Computed values

## SrCd₂As₂(101̄1) surface in P3̄m1, #164, 6.8 Å thick
PBE results
remark: doubtful: it includes the strain energy of another functional's geometry
surface formation energy: 0.35 J/m2

## PtAs(112̄0) surface in P6₃/mmc, #194, 5.8 Å thick
PBE results
remark: doubtful: it includes the strain energy of another functional's geometry
surface formation energy: 0.74 J/m2

## C16 Zr₂Ni(101) surface, 8.2 Å thick
r²SCAN results
remark: doubtful: it includes the strain energy of another functional's geometry
surface formation energy: 1.86 J/m2

## greenockite (cadmium sulphide), (101̄0) surface plane, 10.7 Å thick
SevenNet-l3i5+D3(BJ) (machine-learned potential) results
surface formation energy: 0.49 J/m2

## CsCl-type MgRh(110) surface in Pm3̄m, #221, 8.7 Å thick
PW91 results
remark: doubtful: it includes the strain energy of another functional's geometry
surface formation energy: 1.50 J/m2

## hafnium silicate(110) surface in I4₁/amd, #141, 9.4 Å thick
SevenNet-0 (machine-learned potential) results
surface formation energy: 1.22 J/m2

## O'3-sodium nickel oxide(100) surface, 10.0 Å thick
PBEsol results
surface formation energy: 0.95 J/m2

## Mg₅CdO₆(100) surface in C2/m, #12, 13.9 Å thick
PBE results
surface formation energy: 2.17 J/m2

## zinc oxide(110) surface in F4̄3m, #216, 6.4 Å thick
rigid-ion Morse (force field) results
surface formation energy: 1.29 J/m2

## beta-sodium disulfide(112̄0) surface, 8.9 Å thick
PBEsol results
surface formation energy: 0.42 J/m2

## TiSnAs₂Te₂(100) surface in Imm2, #44, 5.5 Å thick
PBE results
surface formation energy: 0.28 J/m2

## ordered Sr₀.₂Ca₀.₈S(112̄0) surface in R3̄m, #166, 8.1 Å thick
PBEsol results
surface formation energy: 0.94 J/m2

## B1 lithium chloride(110) surface, 3.6 Å thick
PBE+D3(BJ) results
surface formation energy: 0.42 J/m2

## Ga₃P₂Sb(112̄0) surface in P3m1, #156, 7.9 Å thick
LDA results
surface formation energy: 0.70 J/m2

## ordered NiGe₀.₅Si₀.₅(010) surface in Pmc2₁, #26, 11.3 Å thick
MACE-MPA-0 (machine-learned potential) results
surface formation energy: 1.86 J/m2

## rock-salt SiC in Fm-3m, (001) surface, 16.2 Å film
r²SCAN results
remark: doubtful: it includes the strain energy of another functional's geometry
surface formation energy: 1.45 J/m2
observed: SiC (hexagonal, P63mc): mean surface energy 3 J/m²

## LiC(010) surface in Immm, #71, 16.9 Å thick
PET-MAD-S 1.6 (machine-learned potential) results
surface formation energy: 0.95 J/m2

## Rb₄HCl₃(110) surface in P4/mmm, #123, 16.1 Å thick
PET-MAD-S 1.6 (machine-learned potential) results
surface formation energy: 0.13 J/m2

## Sn4As3 in R-3m, (10-11) surface, 7.2 Å film
r²SCAN results
remark: doubtful: it includes the strain energy of another functional's geometry
surface formation energy: 0.50 J/m2

## layered hexagonal aluminum nitride(101̄0) surface, 14.3 Å thick
PBE results
surface formation energy: 1.86 J/m2

## E-phase TiNiSi(100) surface, 9.1 Å thick
PET-OMat-S (machine-learned potential) results
surface formation energy: 2.50 J/m2

## Sb₂STe₂(010) surface in C2/m, #12, 4.1 Å thick
PET-OMat-S (machine-learned potential) results
remark: doubtful: the cells may differ in a second way, such as a distortion that only some of them made, so their differences needn't come from the stated change
surface formation energy: 0.08 J/m2

## M'-YTaO4 in P2/c, (010) surface, 5.5 Å film
PBE results
surface formation energy: 0.53 J/m2

## MgGeO3 in C2/m, (001) surface, 6.2 Å film
PBEsol results
surface formation energy: 0.63 J/m2